| Formula | Symmetry | System | measured | Method | Remark | Result |
|---|---|---|---|---|---|---|
| MoFeAl (100) | I4mm, tetragonal | 5.7-Å-thick slab | - | RPBE | doubtful | DOS within ~0.2 eV of EF 1.087 states/eV per atom |
| GdY2N3 | P-3m1, trigonal | - | - | PBEsol | - | lattice parameter a 3.449 Å; c-axis lattice parameter 8.452 Å; crystal density 7.190 g cm⁻³; average nearest-neighbor distance 2.436 Å; minimum nearest-neighbour distance 2.432 Å |
| AlBN2 (11-20) | P3m1, trigonal | 7.1-Å-thick slab | - | LDA | - | E_vac − E_VBM 5.26 eV |
| Ga2AlNP2 | Cm, monoclinic | - | - | PET-MAD-S 1.6 (machine-learned potential) | without LO-TO splitting | maximum zone-center phonon frequency (no LO-TO splitting) 648 1/cm |
| Ca2Mn3O8 | C2/m | Cr substituting for Mn (site 2 of 2), 1 in 6 | - | PBEsol | - | lattice parameter a 10.96 Å; unit-cell parameter b 5.860 Å; c-axis lattice parameter 4.906 Å; mean dopant-site bond length (CN = 6) 1.930 Å; relative change in mean atomic volume 0.354 % |
| CuInSSe | Pmm2, orthorhombic | neutral indium vacancy, 32 atoms per supercell, pure elements as reference | - | PBEsol | - | defect formation enthalpy ΔHf 2.58 eV |
| ScSbSeTe2 | Cm | sheet, 2 layers | - | PBE+D3(BJ) | - | E_vac − E_VBM 4.75 eV |
| β-Ga2O3 (110) | - | 12.0-Å-thick slab | bulk Ga2O3 (β, C2/m): smallest direct gap = 4.9 eV (ARPES) | HSE06@PBE | - | calculated smallest direct gap 3.455 eV |